First-principles data

- HCOO adsorbed on CO-precovered Ru(0001) with 5.9 CO per nm², slab cell with a surface area of 1.02 nm²: RPBE//rev-vdW-DF2 (remark: the same calculation in rev-vdW-DF2 missed its lab check on clean surfaces) formation energy w.r.t. H2O(g) + CH4(g) + H2(g) 1.89 eV, change in adsorbate binding energy from the clean surface (positive = weakened, negative = strengthened) 0.33 eV
- the aqueous equilibrium [Cd(C2O4)(H2O)4] + C2O4²⁻ ⇌ [Cd(C2O4)2(H2O)2]²⁻ + 2 H2O, ligand, in any protonation state: oxalate: r2SCAN-D4/SMD//B3LYP-D4 with 12 explicit outer waters (remark: the same calculation in ωB97M-V/SMD missed its lab check; the method's mean absolute error on like measurements is 2.9 log units) log K for binding at 25 °C 0.7
- Ga-Zn-O in the amorphous phase (Ga:Zn at. ratio 2:1), Ga atom (bonded to 4 O at 1.83 to 1.98 Å), non-defective cell, melt-quench realization 7: HSE06 on r2SCAN geometries (remark: such values missed their lab check; a learned potential made the glass) ⁷¹Ga quadrupolar coupling constant C_Q 26.5 MHz
- SiHMe3 adsorbed on bare GaN(10-10), coverage 1.01 per nm², reacted: split into SiC2H7 (on N) and CH3 (on Ga), 1 Si-C bond opened: r2SCAN+rVV10 (remark: not checked against measurements; other products may be lower) adsorption energy with surface reaction, referenced to the gas-phase molecule (exothermic negative) -2.74 eV
- the reaction SiH2I2* → SiHI2* + H* on Co/Si-terminated CoSi(100) precovered with 1.9 (Cp) per nm², 1.56 nm² cell: RPBE//rev-vdW-DF2 (remark: it may split as it lands) activation barrier relative to the adsorbed reactant 0.40 eV
- the aqueous cleavage of the Si-O bond of Si-OH at a corner of the cube Si8O12, whose other corners bear H (a cluster model of SiO2) by H3PO4, 3 further explicit waters, etchant at 1 mol/L, associative path: r2SCAN-D4/SMD//B3LYP-D4 (remark: this method missed its lab check) Gibbs energy change ΔG for forming the prereaction complex from the separated reactants at 25 °C 8.2 kJ mol⁻¹, free energy of the Si–O bond-forming transition state TS1 relative to the isolated reactants at 25 °C 57.5 kJ mol⁻¹, free energy of intermediate 1 (adduct) at 25 °C with respect to the separated reactants 50.3 kJ mol⁻¹, free energy of intermediate 2 (an adduct) with respect to the isolated reactants at 25 °C 67.5 kJ mol⁻¹, ΔG(TS3, Si–O cleavage) vs. separated reactants at 25 °C 72.0 kJ mol⁻¹, G(product complex) − G(separated reactants) at 25 °C 9.6 kJ mol⁻¹
- Ga-Zn-O in the amorphous phase (Ga:Zn at. ratio 1:1), O atom (bonded to 2 Ga and 2 Zn at 1.86 to 2.21 Å), non-defective cell, melt-quench realization 5: r2SCAN (remark: such values missed their lab check; a learned potential made the glass) ¹⁷O NMR quadrupolar coupling parameter C_Q 2.70 MHz, quadrupolar asymmetry 0.41
- C6H6 adsorbed on Si/Ti-terminated Ti5Si3(0001): rev-vdW-DF2 (remark: the program warned about an electronic state) ΔZPVE on adsorption -0.06 eV, adsorption-induced work function shift Δφ for a surface area of 1.44 nm² per adsorbate -0.39 eV, wavenumber of the stiffest harmonic adsorbate mode 3086 cm⁻¹